LDA gives CaYIr₂Rh₂ (space group Imm2) an electronic DOS in a window of about ±0.4 eV centered on the Fermi energy of 0.803 states/eV per atom.

LDA predicts that Cu₂SnTe₃ (space group Imm2) (+1.6% equibiaxial strain in (001)) (remark: without LO-TO splitting) has a highest-frequency Γ mode without LO–TO splitting of 189 1/cm.

r2SCAN gives Na3In2GaO6 (space group P-31m) (+2% uniaxial strain along [0001]) an a-axis length of 5.401 Å, a c of 5.770 Å, a density of 5.289 g cm⁻³, a mean nearest-neighbour (NN) spacing of 2.186 Å, a d_min(In–first shell) of 2.192 Å and a first-shell In bond distance (max.) of 2.192 Å.

r2SCAN gives Ta₂CrRu (space group P4/mmm) a volume of 15.1 Å^3/atom.

HSE06 predicts that Mg₂Mn₂S₃Se (space group R3m) (remark: not the ground state) has a density of 2.939 g cm⁻³, a mean nearest-neighbour (NN) spacing of 2.458 Å, an a-axis length of 4.056 Å, a c of 39.69 Å and an average of the 4 shortest interatomic distances from the Mn site of 2.488 Å.

r2SCAN+D3(BJ) gives LiZnCl₃ (space group Cmc2₁) (remark: without LO-TO splitting) a highest-frequency Γ mode without LO–TO splitting of 336 1/cm.

PET-OMAD-S (machine-learned potential) predicts that NaLuRuH₆ (space group F4̄3m) has a ΔH_f of -0.40 eV atom⁻¹.

LDA predicts that Sc₅AgS₈ (space group F4̄3m) has a volume of 20.7 Å^3/atom.

PBEsol gives Ga₄As₃P (space group Cm) a polycrystalline longitudinal elastic wave velocity v_l of 5.117 km s⁻¹, a transverse sound velocity v_t of the polycrystalline aggregate of 2.974 km s⁻¹ and a Debye temperature (elastic) of 350.6 K.

HSE12s gives Ba₃Ca₂Bi₂O₂ (space group P4̄m2) (remark: without LO-TO splitting) a highest-frequency Γ mode without LO–TO splitting of 379 1/cm.

LDA gives Ga₄S₄TeSe (space group Imm2) a volume of 23.9 Å^3/atom.

HISS predicts that Pt2ZnGa2 (space group P-3m1) (remark: without LO-TO splitting) has a highest-frequency Γ mode without LO–TO splitting of 233 1/cm.

r2SCAN+D3(BJ) predicts that Ti₄ZrS₅Se₅ (space group P3m1) (at the lattice parameters of Hf₄ZrS₅Se₅) (remark: doubtful: the gap is so narrow that the bands may be crossed or inverted) has a theoretical band-gap energy of 0.09 eV.

PET-OMAD-S (machine-learned potential) predicts that Cd₂Sn₂As₃Sb (space group C2) has a bulk modulus of 50 GPa.

r2SCAN predicts that calcium metaniobate (space group C2/m) has a minimum optical phonon frequency ω_min at the Γ point (imaginary modes negative) of 144.9 1/cm, a directionally averaged lattice thermal conductivity κ_L at 300 K of 6.608 W m-1 K-1 and an average lattice thermal conductivity of the isotopically pure crystal at 300 K of 6.623 W m-1 K-1.

HISS predicts that Zr₆ScGa₂P₃ (space group C2/m) has a theoretical band-gap energy of 0.00 eV.

PET-MAD-S 1.6 (machine-learned potential) gives IrRhCuSi (space group F4̄3m) a bulk modulus of 236 GPa.

PBEsol gives Y3PS2 (space group Immm) a bulk modulus of 99 GPa.

Tersoff (force field) gives Ge5Si (space group P3m1) (+1.6% uniaxial strain along [0001], other dimensions held) an E_strain of 2.908 meV atom⁻¹ and a uniaxial stress (tension positive) of 2.601 GPa.

PET-OMat-S (machine-learned potential) gives HfVNi2Ge4 (space group P4mm) a minimum optical phonon frequency ω_min at the Γ point (imaginary modes negative) of 90.55 1/cm.

LDA gives PbZn₃Hg₂S₅Se (space group Cm) a volume of 22.5 Å^3/atom.

GFN1-xTB (tight binding) gives beryllium telluride (space group F4̄3m) (+1.5% equibiaxial strain in (111)) a volume of 21.9 Å^3/atom.

PBEsol gives HfSnO₄ (space group Pmmm) a minimum optical phonon frequency ω_min at the Γ point (imaginary modes negative) of 60.51 1/cm, a directionally averaged lattice thermal conductivity κ_L at 300 K of 23.03 W m-1 K-1 and an average lattice thermal conductivity of the isotopically pure crystal at 300 K of 23.46 W m-1 K-1.

PBEsol gives AlBiO4 (space group P3121) a volume of 15.4 Å^3/atom.